DFT results

1. HfO2 (amorphous, bare surface), reaction Ru(dmbd)(CO)3 → Ru(dmbd)(CO)2* + CO (Ru(dmbd)(CO)3 = tricarbonyl(2,3-dimethylbutadiene)ruthenium), 1.19 nm² cell: r2SCAN+rVV10 (remark: one patch of a glass that a learned potential made) atoms-in-molecules (AIM) charge of the reacting O atom at the transition state -1.32 e, atoms-in-molecules (AIM) charge of the reacting Ru atom at the transition state 0.90 e, atoms-in-molecules (AIM) charge of the reacting C atom at the transition state 0.93 e
2. a-Si2N2O (NH2: 1.7 nm⁻², OH: 3.4 nm⁻², NH: 3.4 nm⁻²), tricarbonyl(2,3-dimethylbutadiene)ruthenium adsorbed, 1.18 nm² cell: transition-state theory on rev-vdW-DF2//r2SCAN+rVV10 (remark: not checked against measurements; one patch of a glass that a learned potential made; the slab has a lower form) log10(k_des/s⁻¹) for molecular desorption at 150 °C 11.7
3. hydroxylated monoclinic ZrO2(-111), with 4.5 bridging OH per nm², carrying the product of Ru(chd)(CO)3 → Ru(chd)(CO)2* + CO, reaction Ru(chd)(CO)2* + H2 → RuH(CO)2(chd·H)*, 1.33 nm² cell, gas at 10 Pa: transition-state theory on optB88-vdW//r2SCAN+rVV10 (remark: not checked against measurements; other bonds change too; the adsorbed and transition states count from slightly different forms of the surface; the path runs on past a lower product; the product can fall back, so it assumes a further step that takes 1 s; the reference surface relaxed to a lower form; the saddle may be that of another motion; with estimated vibrations) log10 of the net rate per site in s⁻¹ at 150 °C, ignoring competing reactions -17.8, log10 of the net rate per site in s⁻¹ at 250 °C, ignoring competing reactions -16.3, log10 of the net rate per site in s⁻¹ at 350 °C, ignoring competing reactions -15.2, log10 of the net rate per site in s⁻¹ at 450 °C, ignoring competing reactions -14.5
4. Co native oxide surface model: wurtzite CoO(0001), 5.7 OH/nm², all bridging, reaction C2H5O* + H2O → EtOH + OH* at a full inhibitor layer of ethanol (bound by EtOH + OH* → C2H5O* + H2O; 5.7 per nm²), 1.40 nm² cell, gas at 10 Pa: transition-state theory on r2SCAN+rVV10 (remark: this method missed its lab check on layers' densities and losses; includes a rearrangement of the surface; the loss may only thin the layer; the reference surface relaxed to a lower form) log10 of the net rate per site in s⁻¹ at 150 °C, ignoring competing reactions 2.6, log10 of the net rate per site in s⁻¹ at 250 °C, ignoring competing reactions 2.7, log10 of the net rate per site in s⁻¹ at 350 °C, ignoring competing reactions 2.5, log10 of the net rate per site in s⁻¹ at 450 °C, ignoring competing reactions 2.2
5. bare Ru(10-10), reaction Ru(EtCp)2 → Ru(EtCp)* + EtCp* (Ru(EtCp)2 = bis(ethylcyclopentadienyl)ruthenium), 0.92 nm² cell: optB88-vdW//r2SCAN+rVV10 (remark: r2SCAN+rVV10 missed its lab check on barriers; a higher saddle may lie on the way; crowded by its periodic images; its electronic state is in doubt; r2SCAN+rVV10's magnetism here may be an artefact; the saddle may be that of another motion) ETS − E(separated reactants) -2.76 eV
6. bare Mo(110) versus β-Si3N4(0001) with 6.0 Si-H and 6.0 NH per nm², initial uptake of MoF6 with no inhibitor, precursor at 10 Pa: transition-state theory on optB88-vdW//r2SCAN+rVV10 (no better than guessing on published processes) (remark: r2SCAN+rVV10 missed its lab check on sticking probabilities; first steps on ideal surfaces, not a film's selectivity; the limits are for a further step that takes 1 s or no time; this approach missed its lab check on selectivity; uptake on H-terminated Si3N4 is rough; uptake on Mo(110) may be too high) lower-bound estimate of lg[R(Mo(110))/R(H-terminated Si3N4)], T = 250 °C 0.0, lower-bound estimate of lg[R(Mo(110))/R(H-terminated Si3N4)], T = 400 °C 7.4, lower-bound estimate of lg[R(Mo(110))/R(H-terminated Si3N4)], T = 550 °C 6.7, upper bound on log10 of the ratio of the uptake rate on Mo(110) to that on H-terminated Si3N4 at 250 °C 19.4, upper bound on log10 of the ratio of the uptake rate on Mo(110) to that on H-terminated Si3N4 at 400 °C 18.8, upper bound on log10 of the ratio of the uptake rate on Mo(110) to that on H-terminated Si3N4 at 550 °C 18.5
7. bare copper(111), reaction [CHO2]* + Ru(tmm)(CO)3 → [CHO2]Ru(tmm)(CO)2* + CO (Ru(tmm)(CO)3 = tricarbonyl(trimethylenemethane)ruthenium) at a full inhibitor layer of HCOOH (bound by HCOOH → CHO2* + ½ H2; 6.7 per nm²), 1.48 nm² cell: r2SCAN+rVV10 (remark: not checked against measurements) reaction energy before product desorption, relative to the separated reactants 0.68 eV, energy of the separated products relative to the separated reactants 0.89 eV
8. amorphous MoO3 with 4.1 OH per nm² (a model of molybdenum's native oxide), carrying the product of O-H* + MoO2(acac)2 → O-MoO2(acac)* + Hacac, reaction MoO2(acac)* + H2 → MoHO(OH)(acac)*, 1.46 nm² cell: ωB97M-V//r2SCAN+rVV10 (remark: not checked against measurements; one patch of a glass that a learned potential made; the precursor's own reaction is doubtful) ETS − E(separated reactants) 1.88 eV, reaction energy before product desorption, relative to the separated reactants 0.48 eV
9. 0.50 ML O/Mo(110) in the (2×1) phase (3-fold hollow sites), bis(cyclopentadienyl)ruthenium adsorbed, 1.12 nm² cell, gas at 10 Pa: transition-state theory on optB88-vdW//r2SCAN+rVV10 (remark: not checked against measurements) log10 θeq of the intact molecule at 250 °C, neglecting reactions -5.3
10. amorphous WO3 with 4.1 OH per nm² (a model of tungsten's native oxide), carrying the product of O-H* + Ru(C6H6)(chd) → O-Ru(C6H6)(chd·H)*, reaction Ru(C6H6)(chd·H)* + H2 → Ru(chd·H)(H2)* + C6H6 (with the co-reactant's H-H bond parted), 1.46 nm² cell: optB88-vdW//r2SCAN+rVV10 (remark: not checked against measurements; one patch of a glass that a learned potential made) energy of the separated products relative to the separated reactants 0.25 eV
11. TiN(111), with a full layer of O in the places of the next N, and H on one O in three, carrying the product of O-H* + WCl5 → O-WCl4* + HCl, reaction WCl4* + H2 → WHCl3* + HCl, 0.93 nm² cell: optB88-vdW//r2SCAN+rVV10 (remark: not checked against measurements; a lower path may exist; the precursor's own reaction is doubtful) activation barrier from the adsorbed state 1.03 eV, ETS − E(separated reactants) 1.09 eV
12. bare W(110), ZrCl4 adsorbed on a full inhibitor layer of aniline (bound by aniline → C6H6N* + ½ H2; 2.7 per nm²), less one molecule per cell,, 1.48 nm² cell: transition-state theory on rev-vdW-DF2//r2SCAN+rVV10 (remark: not checked against measurements; with estimated vibrations) Ea(molecular desorption, 250 °C) in the Arrhenius rate law 2.57 eV, log10(k_des/s⁻¹) for molecular desorption at 150 °C -13.0, log10(k_des/s⁻¹) for molecular desorption at 250 °C -7.1, log10(k_des/s⁻¹) for molecular desorption at 350 °C -3.1
13. a-SiO2 with an OH site density of 4.1 sites/nm², reaction O-[C3H9Si]* + LaCp3 → O-La(C5H5)2* + [C3H9Si]C5H5 (LaCp3 = tris(cyclopentadienyl)lanthanum) at a full inhibitor layer of (dimethylamino)trimethylsilane (bound by SiMe3(NMe2) + H* → SiC3H9* + C2H7N; 2.8 per nm²), 1.45 nm² cell: optB88-vdW//r2SCAN+rVV10 (remark: not checked against measurements; one patch of a glass that a learned potential made; the slab has a lower form) reaction energy before product desorption, relative to the separated reactants 0.46 eV, energy of the separated products relative to the separated reactants 0.51 eV
14. a-Si3N4 with 4.3 NH2/nm² and 4.3 NH/nm², reaction CCTBA → Co2(CO)5(C6H10)* + CO (CCTBA = dicobalt hexacarbonyl tert-butylacetylene), 1.16 nm² cell: optB88-vdW//r2SCAN+rVV10 (remark: r2SCAN+rVV10 missed its lab check on barriers; its edge-sharing tetrahedra may be unusually reactive; one patch of a glass that a learned potential made; the reference surface relaxed to a lower form; the slab has a lower form) ETS − E(separated reactants) 0.13 eV
15. bare Co(0001), H2 adsorbed on a full inhibitor layer of ethanol (bound by EtOH → C2H5O* + ½ H2; 5.4 per nm²), 1.47 nm² cell, gas at 10 Pa: transition-state theory on rev-vdW-DF2//r2SCAN+rVV10 (remark: r2SCAN+rVV10 missed its lab check on layers' densities and losses; a bond of the adsorbed molecule is much longer than in the gas) log10 θeq of the intact molecule at 250 °C, neglecting reactions -10.6
16. Si0.5Ge0.5(100) with Si–Ge dimers each carrying OH on the Si and H on the Ge, the OH alternating sides along the row, reaction O-H* + MoCl5 → O-MoCl4* + HCl at a full inhibitor layer of (dimethylamino)trimethylsilane (bound by SiMe3(NMe2) + H* → SiC3H9* + C2H7N; 3.3 per nm²), less one molecule per cell,, 1.22 nm² cell: optB88-vdW//r2SCAN+rVV10 (remark: not checked against measurements; one random arrangement of the alloy) reaction energy before product desorption, relative to the separated reactants -1.13 eV, energy of the separated products relative to the separated reactants -0.93 eV
17. bare platinum(111), H2 adsorbed on a full inhibitor layer of butanethiol (bound by BuSH → C4H9S* + ½ H2; 5.4 per nm²), 1.67 nm² cell: r2SCAN+rVV10 (remark: the reference surface relaxed to a lower form) Δμz of the cell on adsorption, with z along the outward normal and positive meaning positive end outward -0.01 e Å, adsorbate-induced work function shift 0.01 eV, adsorption-energy ZPE correction 0.02 eV, adsorption entropy from harmonic vibrational frequencies at 250 °C and 1 bar -35 J/(mol K)
18. amorphous TiO2 with 4.1 OH per nm², carrying the product of O-H* + Ru(chd)(CO)3 → O-Ru(CO)3(chd·H)*, reaction Ru(CO)3(chd·H)* + H2 → RuH(CO)3* + chd·H2, 1.46 nm² cell: r2SCAN+rVV10 (remark: not checked against measurements; one patch of a glass that a learned potential made) activation barrier from the adsorbed state 1.08 eV, ETS − E(separated reactants) 0.94 eV, reaction energy before product desorption, relative to the separated reactants 0.17 eV, energy of the separated products relative to the separated reactants 1.00 eV, ΔE_rxn (separated reactants → separated products, surface annealed) 0.27 eV, desorption energy of the gaseous by-product 0.83 eV
19. Cu2O(100) with a bridging-OH density of 5.6 nm⁻² (copper native-oxide model), holding the O-MoOF3* left when MoOF4 reacts with O-H* and releases HF, reaction MoOF3* + H2 → MoHOF2* + HF, 1.43 nm² cell, gas at 10 Pa: transition-state theory on rev-vdW-DF2//r2SCAN+rVV10 (remark: not checked against measurements; the precursor's own reaction is doubtful) log10 of the net rate per site in s⁻¹ at 150 °C, ignoring competing reactions -11.0, log10 of the net rate per site in s⁻¹ at 250 °C, ignoring competing reactions -8.1, log10 of the net rate per site in s⁻¹ at 350 °C, ignoring competing reactions -6.3, log10 of the net rate per site in s⁻¹ at 450 °C, ignoring competing reactions -5.0
20. disordered RuO2 layer on Ru(0001), with 3.8 OH per nm² (a model of ruthenium's native oxide), tetrakis(dimethylamido)hafnium adsorbed on a full inhibitor layer of bis(dimethylamino)dimethylsilane (bound by SiMe2(NMe2)2 + H* → SiC4H12N* + C2H7N; 1.9 per nm²), 1.57 nm² cell: transition-state theory on optB88-vdW//r2SCAN+rVV10 (remark: not checked against measurements; a surface atom is drawn up, over an unknown barrier; its electronic state is in doubt; one patch of a glass that a learned potential made; with estimated vibrations) Ea(molecular desorption, 250 °C) in the Arrhenius rate law 1.02 eV, log10(k_des/s⁻¹) for molecular desorption at 150 °C 10.1, log10(k_des/s⁻¹) for molecular desorption at 250 °C 12.4
21. Si(100)-(2×1), with one H on each dimer atom, carrying the product of Si-H* + MoO2Cl2 → Si-MoO2Cl* + HCl (with one of its O inserted into a bond of the surface), reaction MoOCl(μ-O)* + H2 → MoHCl(OH)(μ-O)*, 1.18 nm² cell, gas at 10 Pa: transition-state theory on optB88-vdW//r2SCAN+rVV10 (remark: not checked against measurements; a barrierless path may exist; a spin crossing wasn't calculated; a structure isn't fully relaxed; its electronic state is in doubt; the path was followed in a higher electronic state; the precursor's own reaction is doubtful) lg(rf / s⁻¹) per site, reverse reaction excluded, T = 250 °C -8.0
22. bare iridium(111), MoF6 adsorbed, 1.02 nm² cell: r2SCAN+rVV10 (remark: the adsorbed molecule has a nearly broken bond) shortest adsorbate–surface Mo–Ir distance (Mo of the adsorbate, Ir of the surface) 2.37 Å, shortest adsorbate–surface F–Ir distance (F of the adsorbate, Ir of the surface) 2.03 Å, maximum adsorption-induced Mo–F bond stretching in the molecule 21 %, adsorbate net charge from Bader analysis -0.92 e
23. hydroxylated hexagonal La2O3(0001), with 10.0 OH per nm², tricarbonyl(trimethylenemethane)ruthenium adsorbed on a full inhibitor layer of butanethiol (bound by BuSH + OH* → C4H9S* + H2O; 5.8 per nm²), 1.20 nm² cell: rev-vdW-DF2//r2SCAN+rVV10 (remark: not checked against measurements; the slab has a lower form; the surface has many forms, and lower ones may exist) adsorption energy of the intact molecule, negative when bound -0.27 eV
24. (0001)-oriented 4H-SiC whose topmost Si atoms each carry one chemisorbed H, reaction Si-H* + Hf(NEtMe)4 → Si-NEtMe* + HfH(NEtMe)3 (Hf(NEtMe)4 = tetrakis(ethylmethylamido)hafnium), 1.56 nm² cell: r2SCAN+rVV10 (remark: not checked against measurements; on the hexagonally stacked one of this polytype's two terraces) energy of the separated products relative to the separated reactants 0.86 eV
25. clean Cu(100) surface versus an a-SiO2 surface with 4.1 OH groups per nm², initial uptake of (cyclopentadienyl)tris(dimethylamido)hafnium with no inhibitor, precursor at 10 Pa: transition-state theory on r2SCAN+rVV10 (no better than guessing on published processes) (remark: this method missed its lab check on sticking probabilities; first steps on ideal surfaces, not a film's selectivity; one patch of a glass that a learned potential made; the limits are for a further step that takes 1 s or no time; the slab has a lower form; this approach missed its lab check on selectivity; uptake on Cu(100) may be too high) minimum log10 ratio of the uptake rate on Cu(100) to that on SiO2 at 350 °C -2.2, upper end of the range of log10(rate on Cu(100) / rate on SiO2) for uptake at 350 °C -0.6
26. bare C54-TiSi2(001), tetrakis(dimethylamido)hafnium adsorbed on a full inhibitor layer of 3-hexyne (bound by hexyne → C6H9* + H*; 2.6 per nm²), less one molecule per cell,, 1.57 nm² cell: transition-state theory on optB88-vdW//r2SCAN+rVV10 (remark: not checked against measurements; the slab has a lower form; with estimated vibrations) log10(k_des/s⁻¹) for molecular desorption at 150 °C 1.1, log10(k_des/s⁻¹) for molecular desorption at 250 °C 5.5, log10(k_des/s⁻¹) for molecular desorption at 350 °C 8.5